Computed values

deposition reaction Ti(C₆H₆)₂ + Si₂H₆ → TiSi₂ + 2 C₆H₆ + 3 H₂ (solid TiSi₂, all other species gaseous)
functional: optB88-vdW//rev-vdW-DF2
remark: this method missed its lab check, putting depositions too far uphill
ΔE_rxn (electronic): -1.78 eV
free energy change of the reaction at 200 °C, 1 bar of each gas: -3.41 eV
free energy change of the reaction at 300 °C, 1 bar of each gas: -3.73 eV
free energy change of the reaction at 400 °C, 1 bar of each gas: -4.05 eV